Q: What does PBEsol ΔSCF on r2SCAN+rVV10 geometries give for a surface Mo atom (bonded to 10 Mo, and to Cl and Hf of the adsorbate; level with the adsorbate-free surface's top heavy atom; one of 2 alike) beside intact adsorbed HfCp2Cl2 on clean Mo(110) surface (adsorbate coverage of 0.89 per nm²) (remark: its lab check passed, but had no case like this; at best metastable, as a reacted form is lower)?
A: The binding energy of the Mo 3d5/2 photoemission line (zero at the Fermi level, calibrated using one measured line) is 227.77 eV and the EB(Mo 3d5/2) − EB(substrate Mo 3d5/2) is -0.13 eV.